{"compound": "LaLu2F3At6", "space_group": "Cm, no. 8", "method": "r²SCAN+D3(BJ)", "mean Lu-site bond distance (CN = 3) [Å]": 2.333}